ordered Ta0.8Nb0.2C, (001) surface slab, approx. thickness 9 Å, Hf instead of the outermost Ta by hybrid DFT (HSE06) => work function 3.27 eV
Ti4RuPd [P4/mmm], (101) surface, 5.8 Å film by DFT-PBEsol => work function 3.42 eV
TaV5C6(010) [C2/m, No. 12], 8.9 Å thick by r2SCAN+D3(BJ) => work function 4.37 eV
BaNiGa3 [I4mm], (100) surface, 11.0 Å film by hybrid DFT (HSE06) => work function 3.33 eV
GeP, Se substituting for P in a sheet, 1 in 24 by DFT-PBEsol (remark: doubtful) => work function 4.41 eV
TiSiGe [Fdd2], (010) surface, 4.3 Å film by DFT (r2SCAN) => work function 4.21 eV
Ir2Pt(100) [I4/mmm, No. 139], 9.6 Å thick by hybrid DFT (HSE06) => work function 5.03 eV
CrMo2CN2 [P-6m2], (11-20) surface, 7.0 Å film by BLYP => work function 3.92 eV
Nb2Co2In(100) [P4/mbm, No. 127], 7.0 Å thick by DFT (r2SCAN) => work function 4.05 eV
La3Al2Sn2(100) [Immm, No. 71], 11.0 Å thick by DFT (r2SCAN) => work function 3.51 eV
Nb2Si [I4/mcm], (101) surface, 3.9 Å film by hybrid DFT (HSE06) => work function 4.00 eV
Rh3CuZn2, (010) surface slab, ≈13-Å-thick layer, film plane {110} in the underlying cubic frame, outermost Cu exchanged for Au by AM05 (remark: doubtful) => work function 4.86 eV
Au2Ag [Cmcm], (100) surface, 10.2 Å film by DFT (r2SCAN) => work function 4.68 eV
MgPt5Pd2(100) [I4/mmm, No. 139], 7.8 Å thick by r2SCAN+SOC => work function 5.03 eV
PtV2Se6 [C2/m, No. 12], 2D form, layer count 2 by HISS (remark: doubtful: this k-mesh is coarse for a metal) => work function 6.22 eV
L12 TiIr3(311) [Pm-3m, No. 221], 6.9 Å thick by DFT-PBEsol => work function 4.64 eV
YScCu2 [P4/mmm], (110) surface, 9.4 Å film by DFT-PBEsol => work function 3.35 eV
NiGeP3(010) [Cc, No. 9], 10.6 Å thick by DFT (r2SCAN) => work function 4.62 eV
YAu2Al2 [I4/mmm], (100) surface, 4.1 Å film by hybrid DFT (HSE06) => work function 4.52 eV
Pt7Ni2, (11-20) surface slab, ≈7-Å-thick layer, film plane {211} in the underlying cubic frame, outermost Pt exchanged for Ir by DFT-PBEsol => work function 5.49 eV
LaYCu2Si2, (11-20) surface slab, thickness ≈ 8 Å, indices referred to the ordered cell by hybrid DFT (HSE06) => work function 3.47 eV
Hf2S3(010) [C2/m, No. 12], 5.3 Å thick by DFT-PBEsol => work function 4.33 eV
Ti3Cu4Ge2(10-10) [P-62m, No. 189], 5.3 Å thick by r2SCAN+rVV10 => work function 3.83 eV
CaSc4Ga5 [P4/mmm], (101) surface, 9.9 Å film by DFT (LDA) => work function 3.16 eV